formula & system & method & remark & D$_{SS}$ [MHz] & magnitude of the zero-field splitting parameter E (spin-spin contribution only) [MHz] \\
\hline
cubic diamond (carbon) & substitutional Al next to substitutional Be (AlC–BeC), q = +1, S = 1, approx. C3v & PBEsol on HSE06 geometries & such values missed their lab check; not corrected for spin contamination & 1145 & 0.00 \\